{"compound": "sapphire (alumina)", "system": "substitutional Ga on the Al site complexed with substitutional C on the O site, charge +3, spin 1/2, about C1 symmetry, nucleus: O with 3 Al at 1.84 to 1.96 Å and 1 Ga at 1.91 Å, 2.58 Å from the atom with the most spin", "method": "r2SCAN on HSE06 geometries", "remark": "in a test radical the isotropic part was over 25% off the all-electron value", "¹⁷O A_iso [MHz]": -19.0, "¹⁷O anisotropic HFCC A_aniso (A∥ = A_iso + 2A_aniso) [MHz]": -9.52}
{"compound": "baddeleyite-type hafnium oxide", "system": "substitutional Sn on the Hf site complexed with substitutional S on the O site, charge -1, spin 1/2, on the O site with 3 Hf at a mean 2.08 Å, about C1 symmetry, nucleus: O with 3 Hf at 2.14 to 2.22 Å, 1 Sn at 2.20 Å and 1 O at 2.46 Å, 2.2 Å from the atom with the most spin", "method": "DD-PBE0 on HSE06 geometries", "remark": "this charge is never the stable one", "¹⁷O A_iso [MHz]": -125, "¹⁷O anisotropic HFCC A_aniso (A∥ = A_iso + 2A_aniso) [MHz]": -12.9, "¹⁷O nuclear quadrupole coupling e²Qq/h [MHz]": -1.08, "atomic spin population (Voronoi partitioning) [electrons]": 0.098}
{"compound": "monoclinic zirconia", "space_group": "P21/c", "system": "substitutional Ti on the Zr site complexed with substitutional Hf on the Zr site, charge -1, spin 1/2, about C1 symmetry, nucleus: O with 3 Zr at 2.14 to 2.25 Å and 1 Ti at 2.20 Å, 2.2 Å from the atom with the most spin", "method": "DD-PBE0 on HSE06 geometries", "¹⁷O A_iso [MHz]": 2.20, "¹⁷O anisotropic HFCC A_aniso (A∥ = A_iso + 2A_aniso) [MHz]": -1.44, "¹⁷O nuclear quadrupole coupling e²Qq/h [MHz]": -0.57, "atomic spin population (Voronoi partitioning) [electrons]": 0.010}
{"compound": "ordered Hf0.5Zr0.5O2", "space_group": "Pc", "system": "substitutional W on the Hf site complexed with substitutional C on the O site, polar orthorhombic phase, Hf and Zr in alternate (001) planes, charge -1, spin 1/2, on the O site with 1 Hf and 2 Zr at a mean 2.11 Å, about C1 symmetry, nucleus: O with 1 Hf at 2.04 Å, 1 W at 2.09 Å and 1 Zr at 2.11 Å, 2.09 Å from the atom with the most spin", "method": "DD-PBE0 on HSE06 geometries", "¹⁷O A_iso [MHz]": -1.57, "¹⁷O anisotropic HFCC A_aniso (A∥ = A_iso + 2A_aniso) [MHz]": -5.23, "¹⁷O nuclear quadrupole coupling e²Qq/h [MHz]": -2.37, "atomic spin population (Voronoi partitioning) [electrons]": 0.051}
{"compound": "β-gallium oxide", "system": "substitutional Zn on the Ga site complexed with substitutional Fe on the Ga site, charge -1, spin 5/2, on the Ga site with 4 O at a mean 1.84 Å and the Ga site with 6 O at a mean 2.00 Å, about C1 symmetry, nucleus: O with 2 Ga at 1.83 Å and 1 Fe at 1.97 Å, 1.97 Å from the atom with the most spin", "method": "DFT-HSE06", "¹⁷O A_iso [MHz]": -15.8, "¹⁷O anisotropic HFCC A_aniso (A∥ = A_iso + 2A_aniso) [MHz]": -1.96, "¹⁷O nuclear quadrupole coupling e²Qq/h [MHz]": 5.99, "nuclear quadrupole coupling asymmetry η": 0.20, "atomic spin population (Voronoi partitioning) [electrons]": 0.100, "N_s↑ − N_s↓ in the atom's PAW sphere [electrons]": 0.009}
{"compound": "low quartz (silica)", "system": "interstitial Na atom complexed with substitutional Ga on the Si site, charge +1, spin 1/2, about C1 symmetry, nucleus: O with 2 Si at 1.60 to 1.63 Å, 2.54 Å from the atom with the most spin", "method": "DD-PBE0 on HSE06 geometries", "remark": "HSE06, which gave the structure, may spread the hole too far", "¹⁷O A_iso [MHz]": -13.4, "¹⁷O anisotropic HFCC A_aniso (A∥ = A_iso + 2A_aniso) [MHz]": -8.31, "¹⁷O nuclear quadrupole coupling e²Qq/h [MHz]": -5.31, "atomic spin population (Voronoi partitioning) [electrons]": 0.042}